Computed values

Task: estimate the r2SCAN meta-GGA result for an O atom (bonded to 1 Ga and 3 Zn; 3.87 Å from the defect) at an O vacancy (charge 0; the missing O was bonded to 2 Ga and 1 Zn; nearest metals Ga at 1.4 Å, Zn at 1.9 Å, Ga at 2.0 Å, Ga at 3.3 Å and Ga at 3.4 Å) in amorphous Ga-Zn oxide (Ga:Zn = 1:1) (remark: such values missed their lab check; a learned potential made the glass; the sign means little, as η is near 1).
Answer: electric quadrupole coupling constant C_Q of the O-17 nucleus -2.77 MHz and EFG tensor asymmetry 0.95

Q: What does r2SCAN+rVV10 give for an N atom (bonded to O and Co) of intact adsorbed Co(CO)3(NO) on hydroxylated m-HfO$_{2}$($\bar{1}$11) with terminal and bridging OH coverages of 2.3 and 2.3 nm⁻² (coverage 0.76 per nm²) (remark: a bond of the surface opens)?
A: The d_N-O is 1.20 Å, the d_N-Co is 1.63 Å and the height h above the top non-H atom of the adsorbate-free slab is 1.1 Å.

Q: What does PBEsol ΔSCF on r2SCAN geometries give for an added N atom (bonded to 1 Al at 1.84 Å and 3 W at 2.04 to 2.13 Å; 1.2 Å outside the electrode's outer plane) at N on O's site (1.2 Å outside the electrode's outer plane) in a stack of W(110)/a-Al$_{2}$O$_{3}$/W(110) stack with 6.2 extra O atoms per nm² (remark: atoms' shifts narrowly missed their lab check; one small model of the interface; the stack has a lower, rebuilt form; the oxide's binding energies are probably too high)?
A: The Fermi-level-referenced N 1s binding energy (calibrated with one measured line) is 397.07 eV.

Task: estimate the HSE06 ΔSCF on r2SCAN geometries result for the metal atom (of those within 4 Å) whose 1s level changes most at interstitial H (charge +1) in low-density amorphous InGaZnO$_{4}$ (5.24 g/cm³) (remark: not checked against measurements; a learned potential made the glass; most sites include a lasting rearrangement of the glass).
Answer: In 3d binding energy shift scatter (1σ, 7 sites where the selected atom is In) 0.27 eV

Q: What does r2SCAN+rVV10 give for one Cr atom on a suspended 1H-MoS$_{2}$ monolayer having a single upper-face S vacancy, with 4% biaxial tensile strain (where it lands from above, in a periodic sheet of 80 atoms)?
A: The HOMO energy relative to the vacuum level on the atom's side is -5.60 eV and the energy of the lowest unoccupied state referenced to the atom-side vacuum level is -5.05 eV.

Q: What does HSE06 hybrid DFT give for a substitutional Sb impurity at the In site in InP (indium monophosphide) (net spin 1 μB at charge +1 and 0 μB at charge 0) (remark: such barriers missed their lab check, and real ones can be far lower)?
A: The E$_{b}$,n (classical, CC diagram, q = +1 before capture) is 0.00 eV, the Marcus barrier height for electron trapping at the defect with charge +1 is 0.00 eV, the hole capture barrier E$_{b}$ (classical, CCD, initial charge state q = 0) is 1.57 eV and the Marcus barrier for hole capture in charge state 0 is 1.24 eV.

Q: What does r2SCAN ΔSCF on HSE06 geometries give for a Si atom (bonded to 3 Si at 2.30 to 2.34 Å and 1 Ge at 2.37 Å; 4.1 Å from the defect's centre; 6.0 Å into the Si0.75Ge0.25 from the Si0.75Ge0.25/SiO2 interface at the channel's upper face) at C on Si's site with added H (charge -1; 3.0 Å into the Si0.75Ge0.25 from the Si0.75Ge0.25/SiO2 interface at the channel's upper face) in a stack of HfO$_{2}$/SiO$_{2}$ on (001) Si$_{0.75}$Ge$_{0.25}$ coherently strained to silicon (remark: atoms' shifts narrowly missed their lab check; one small model of the interface; the alloy is an ordered stand-in; the frozen core made Si's shifts 12% too large in test molecules)?
A: The shift in the silicon 2p core-electron binding energy from its mean inside the pristine Si$_{0.75}$Ge$_{0.25}$ is -0.58 eV.

Q: What does r2SCAN meta-GGA give for an O atom (neighbours Zn at 1.93 Å (which has 3 O), Zn at 1.96 Å (4 O), Zn at 1.97 Å (4 O), Zn at 2.13 Å (5 O); 2.8 Å from the defect) at an O vacancy holding two H (charge 0; as two H on metals; the missing O was bonded to 1 In, 1 Ga and 2 Zn; nearest metals Ga at 1.8 Å, Zn at 2.1 Å, In at 2.4 Å, Zn at 2.6 Å and Ga at 3.3 Å) in amorphous In-Ga-Zn-O (In:Ga:Zn = 1:1:4) (remark: such values missed their lab check; a learned potential made the glass)?
A: The electric quadrupole coupling constant C_Q of the O-17 nucleus is 2.87 MHz and the EFG tensor asymmetry is 0.44.

Task: estimate the r2SCAN on HSE06 geometries result for a substitutional Be impurity at the Al site in AlN (aluminium nitride) (charge 0, spin 1/2, about C3v symmetry, nucleus: Al with 4 N at 1.89 to 1.91 Å, 4.97 Å from the atom with the most spin, mean of 3 alike).
Answer: ²⁷Al nuclear quadrupole coupling constant (NQCC) 1.54 MHz and net spin within the atom's Voronoi cell 0.003 electrons

Q: What does HSE06 on r2SCAN geometries give for a Zn atom (bonded to 5 O at 1.91 to 2.45 Å) in amorphous Ga-Zn-O with Ga:Zn = 5:1 (defect-free, quenched sample 3) (remark: such values missed their lab check; a learned potential made the glass)?
A: The ⁶⁷Zn C_Q is 19.0 MHz.

Q: What does r2SCAN+rVV10 give for an adsorbed Cl atom on suspended monolayer WSe$_{2}$ (2H phase) under 2% biaxial compression (remark: not checked against measurements)?
A: The binding energy of the free neutral atom to the sheet (positive if bound) is 0.98 eV.

Q: What does DFT (PBEsol) give for the band of the antisymmetric Si-O stretch of O bonded to C and Si (mixed with the O-C stretch of CH3 bonded to O; one mode per cell) at the reacting site after the step O-H* + Si(nPr)(OMe)3 → O-Si(OMe)3* + C3H8 on amorphous SiO$_{2}$ with 4.1 OH/nm² (1.5 nm² cell) (remark: one small patch, and a learned potential made the glass; the product may have lower forms)?
A: The average length of the stretching bonds is 1.624 Å.